DFT results

bare β-Si3N4(0001), Si atom (bonded to 3 H and Si; 2.5 Å above the adsorbate-free surface's top heavy atom) of intact adsorbed Si2H6, coverage 0.67 per nm² by PBEsol ΔSCF on r2SCAN+rVV10 geometries (remark: not checked against measurements; the surface is metastable, as it has a lower form; at best metastable, as a reacted form is lower) → core-level Si 2p3/2 binding-energy shift (relative to Si bonded to 3 H and Si in gaseous Si2H6) -0.59 eV
clean hexagonal La2O3(0001), Si atom (bonded to N and 3 C) of intact adsorbed SiMe3(NMe2), coverage 0.83 × 10¹⁴ cm⁻² by HSE06 ΔSCF on r2SCAN+rVV10 geometries (remark: not checked against measurements; a little less sure, as it converged slowly) → core-level Si 2p3/2 binding-energy shift (relative to Si bonded to N and 3 C in gaseous SiMe3(NMe2)) -0.26 eV
bare W(110), Si atom (in SiH; bonded to H, and to 3 W of the surface) of the adsorbed product of the step SiH3(NiPr2) → SiH3* + NiPr2*, coverage 0.88 per nm² by RPBE ΔSCF on r2SCAN+rVV10 geometries (remark: not checked against measurements; the product may have lower forms) → core-level Si 2p3/2 binding-energy shift (relative to Si bonded to 3 H and N in gaseous SiH3(NiPr2), after adding the adsorbate-free surface's work function) -1.89 eV
fluorinated (001)-oriented m-HfO2 slab with 7.6 bridge-bonded F atoms per nm², Si atom (bonded to 2 N and 2 C) of intact adsorbed SiMe2(NMe2)2, coverage 0.95 × 10¹⁴ cm⁻² by PBEsol ΔSCF on r2SCAN+rVV10 geometries (remark: not checked against measurements; one of several forms of this termination; the surface is metastable, as it has a lower form) → core-level Si 2p3/2 binding-energy shift (relative to Si bonded to 2 N and 2 C in gaseous SiMe2(NMe2)2) 0.70 eV
clean (111) surface of iridium, Si atom (in a molecule with no bond to the surface; bonded to N and 3 C; one of 2 alike) of intact adsorbed SiMe3(NHSiMe3), coverage 0.98 × 10¹⁴ cm⁻² by RPBE ΔSCF on r2SCAN+rVV10 geometries (remark: not checked against measurements; at best metastable, as a reacted form is lower) → core-level Si 2p3/2 binding-energy shift (relative to Si bonded to N and 3 C in gaseous SiMe3(NHSiMe3), after adding the adsorbate-free surface's work function) -0.70 eV
(101) face of alpha-cristobalite SiO2 carrying 4.9 hydroxyls per square nanometre as single silanols, Si atom (in C4H13N2OSi; bonded to O and 2 N, and to O of the surface) of the adsorbed product of the step O-SiH(NMe2)2* + H2O2 → O-Si(NMe2)2(OH)* + H2O (earlier: SiH(NMe2)3 binds at O-H and loses NMe2 as HNMe2), coverage 0.61 × 10¹⁴ cm⁻² by r2SCAN ΔSCF on r2SCAN+rVV10 geometries (remark: not checked against measurements; the product may have lower forms) → core-level Si 2p3/2 binding-energy shift (relative to Si bonded to H and 3 N in gaseous SiH(NMe2)3) 1.61 eV, initial-state part of the Si 2p3/2 shift (relative to Si bonded to H and 3 N in gaseous SiH(NMe2)3) 1.93 eV, final-state (screening) part of the Si 2p3/2 shift (relative to Si bonded to H and 3 N in gaseous SiH(NMe2)3) -0.32 eV
clean (111) surface of platinum, Si atom (in Cl3Si; bonded to 3 Cl, and to Pt of the surface) of reacted Si2Cl6 (split into Cl3Si (on Pt), Cl2Si (on Pt) and Cl (on Pt)), coverage 0.94 × 10¹⁴ cm⁻² by RPBE ΔSCF on r2SCAN+rVV10 geometries (remark: not checked against measurements; other products may be lower) → core-level Si 2p3/2 binding-energy shift (relative to Si bonded to 3 Cl and Si in gaseous Si2Cl6, after adding the adsorbate-free surface's work function) -2.04 eV
AlN (10-10) face with all top aluminum sites singly occupied by OH and all top nitrogen sites singly occupied by hydrogen, Si atom (in Cl5Si2; bonded to 3 Cl and Si) of the adsorbed product of the step O-H* + Si2Cl6 → O-Si(SiCl3)Cl2* + HCl (SiCl3 = trichlorosilyl), coverage 1.08 × 10¹⁴ cm⁻² by r2SCAN ΔSCF on r2SCAN+rVV10 geometries (remark: not checked against measurements; the surface is metastable, as it has a lower form; the product may have lower forms) → core-level Si 2p3/2 binding-energy shift (relative to Si bonded to 3 Cl and Si in gaseous Si2Cl6) -1.41 eV, initial-state part of the Si 2p3/2 shift (relative to Si bonded to 3 Cl and Si in gaseous Si2Cl6) -0.54 eV, final-state (screening) part of the Si 2p3/2 shift (relative to Si bonded to 3 Cl and Si in gaseous Si2Cl6) -0.87 eV
hydroxylated α-Al2O3(0001), with 15.3 bridging OH per nm², Si atom (in a molecule with no bond to the surface; bonded to N and 3 C; one of 2 alike) of intact adsorbed SiMe3(NHSiMe3), coverage 0.73 per nm² by r2SCAN ΔSCF on r2SCAN+rVV10 geometries (remark: not checked against measurements) → core-level Si 2p3/2 binding-energy shift (relative to Si bonded to N and 3 C in gaseous SiMe3(NHSiMe3)) -0.96 eV, initial-state part of the Si 2p3/2 shift (relative to Si bonded to N and 3 C in gaseous SiMe3(NHSiMe3)) -0.24 eV, final-state (screening) part of the Si 2p3/2 shift (relative to Si bonded to N and 3 C in gaseous SiMe3(NHSiMe3)) -0.72 eV
hydroxylated (-111) surface of monoclinic ZrO2 (2.3 terminal OH/nm², 2.3 bridging OH/nm², 2.3 H2O/nm²), Si atom (in SiH3; bonded to 3 H, and to O of the surface) of the adsorbed product of the step O-H* + SiH3(NiPr2) → O-SiH3* + HNiPr2, coverage 0.75 × 10¹⁴ cm⁻² by HSE06 ΔSCF on r2SCAN+rVV10 geometries (remark: not checked against measurements; the product may have lower forms) → core-level Si 2p3/2 binding-energy shift (relative to Si bonded to 3 H and N in gaseous SiH3(NiPr2)) -0.32 eV
gaseous tetrakis(isocyanato)silane (Si(NCO)4), Si atom (bonded to 4 N), isolated molecule by all-electron r2SCAN ΔSCF on r2SCAN+rVV10 geometries → core-level Si 2p3/2 binding-energy shift (relative to Si bonded to 4 H in gaseous SiH4) 2.40 eV
clean C54-TiSi2(001), Si atom (bonded to 2 H, and to 2 Si and Ti of the surface) of intact adsorbed SiH2, coverage 0.64 × 10¹⁴ cm⁻² by r2SCAN ΔSCF on r2SCAN+rVV10 geometries (remark: not checked against measurements; the thin slab distorts; the surface is metastable, as it has a lower form) → core-level Si 2p3/2 binding-energy shift (relative to Si bonded to 2 H in gaseous SiH2, after adding the adsorbate-free surface's work function) -4.82 eV, initial-state part of the Si 2p3/2 shift (relative to Si bonded to 2 H in gaseous SiH2, after adding the adsorbate-free surface's work function) -0.57 eV, final-state (screening) part of the Si 2p3/2 shift (relative to Si bonded to 2 H in gaseous SiH2, after adding the adsorbate-free surface's work function) -4.25 eV
gaseous dichlorodimethylsilane (SiMe2Cl2), Si atom (bonded to 2 C and 2 Cl), in the isolated-molecule limit by all-electron r2SCAN ΔSCF on r2SCAN+rVV10 geometries → core-level Si 2p3/2 binding-energy shift (relative to Si bonded to 4 H in gaseous SiH4) 0.82 eV
bare GaN(10-10), Si atom (bonded to N and 3 C) of intact adsorbed SiMe3(NMe2), coverage 1.01 per nm² by PBEsol ΔSCF on r2SCAN+rVV10 geometries (remark: not checked against measurements; at best metastable, as a reacted form is lower) → core-level Si 2p3/2 binding-energy shift (relative to Si bonded to N and 3 C in gaseous SiMe3(NMe2)) 0.26 eV
clean (111) surface of rhodium, Si atom (bonded to 2 C and 2 Cl) of intact adsorbed SiMe2Cl2, coverage 1.01 × 10¹⁴ cm⁻² by RPBE ΔSCF on r2SCAN+rVV10 geometries (remark: not checked against measurements; at best metastable, as a reacted form is lower) → core-level Si 2p3/2 binding-energy shift (relative to Si bonded to 2 C and 2 Cl in gaseous SiMe2Cl2, after adding the adsorbate-free surface's work function) -0.84 eV
(111)-oriented CoSi2 with a bare surface ending in the atomic planes Si, Co, Si, Si atom (bonded to 4 I, and to Si of the surface) of intact adsorbed SiI4, coverage 0.91 × 10¹⁴ cm⁻² by RPBE ΔSCF on r2SCAN+rVV10 geometries (remark: not checked against measurements; at best metastable, as a reacted form is lower) → core-level Si 2p3/2 binding-energy shift (relative to Si bonded to 4 I in gaseous SiI4, after adding the adsorbate-free surface's work function) -2.62 eV
hydroxylated anatase TiO2(001) surface (4.7 terminal OH/nm²), Si atom (in Cl5Si2; bonded to 2 Cl and Si, and to O of the surface) of the adsorbed product of the step O-H* + Si2Cl6 → O-Si(SiCl3)Cl2* + HCl (SiCl3 = trichlorosilyl), coverage 0.78 × 10¹⁴ cm⁻² by r2SCAN ΔSCF on r2SCAN+rVV10 geometries (remark: not checked against measurements; the real surface's full reconstruction is left out; the product may have lower forms) → core-level Si 2p3/2 binding-energy shift (relative to Si bonded to 3 Cl and Si in gaseous Si2Cl6) -1.43 eV, initial-state part of the Si 2p3/2 shift (relative to Si bonded to 3 Cl and Si in gaseous Si2Cl6) -0.49 eV, final-state (screening) part of the Si 2p3/2 shift (relative to Si bonded to 3 Cl and Si in gaseous Si2Cl6) -0.94 eV
clean (111) surface of copper, Si atom (bonded to 2 F, and to 3 Cu of the surface) of intact adsorbed SiF2, coverage 1.14 × 10¹⁴ cm⁻² by RPBE ΔSCF on r2SCAN+rVV10 geometries (remark: not checked against measurements) → core-level Si 2p3/2 binding-energy shift (relative to Si bonded to 2 F in gaseous SiF2, after adding the adsorbate-free surface's work function) -4.55 eV
Si(110), with one H on each top Si atom, Si atom (in SiH3; bonded to 3 H, and to Si of the surface) of the adsorbed product of the step Si-H* + SiH3(NiPr2) → Si-SiH3* + HNiPr2, coverage 0.80 per nm² by r2SCAN ΔSCF on r2SCAN+rVV10 geometries (remark: not checked against measurements; the product may have lower forms) → core-level Si 2p3/2 binding-energy shift (relative to Si bonded to 3 H and N in gaseous SiH3(NiPr2)) -1.68 eV, initial-state part of the Si 2p3/2 shift (relative to Si bonded to 3 H and N in gaseous SiH3(NiPr2)) 0.36 eV, final-state (screening) part of the Si 2p3/2 shift (relative to Si bonded to 3 H and N in gaseous SiH3(NiPr2)) -2.04 eV
clean (110) surface of molybdenum, Si atom (in C8H21N2Si; bonded to H and 2 N, and to 4 Mo of the surface) of reacted SiH2(NHtBu)2 (split into C8H21N2Si (on Mo) and H (on Mo)), coverage 0.65 × 10¹⁴ cm⁻² by r2SCAN ΔSCF on r2SCAN+rVV10 geometries (remark: not checked against measurements; other products may be lower) → core-level Si 2p3/2 binding-energy shift (relative to Si bonded to 2 H and 2 N in gaseous SiH2(NHtBu)2, after adding the adsorbate-free surface's work function) -1.44 eV, initial-state part of the Si 2p3/2 shift (relative to Si bonded to 2 H and 2 N in gaseous SiH2(NHtBu)2, after adding the adsorbate-free surface's work function) 1.68 eV, final-state (screening) part of the Si 2p3/2 shift (relative to Si bonded to 2 H and 2 N in gaseous SiH2(NHtBu)2, after adding the adsorbate-free surface's work function) -3.12 eV
clean p(2×2)-reconstructed Si0.5Ge0.5(100) surface with asymmetric dimers, Si atom (bonded to 3 Cl and Si, and to Ge of the surface) of intact adsorbed Si2Cl6, coverage 0.82 × 10¹⁴ cm⁻² by r2SCAN ΔSCF on r2SCAN+rVV10 geometries (remark: not checked against measurements; one random arrangement of the alloy; at best metastable, as a reacted form is lower) → core-level Si 2p3/2 binding-energy shift (relative to Si bonded to 3 Cl and Si in gaseous Si2Cl6) -2.48 eV, initial-state part of the Si 2p3/2 shift (relative to Si bonded to 3 Cl and Si in gaseous Si2Cl6) -0.33 eV, final-state (screening) part of the Si 2p3/2 shift (relative to Si bonded to 3 Cl and Si in gaseous Si2Cl6) -2.15 eV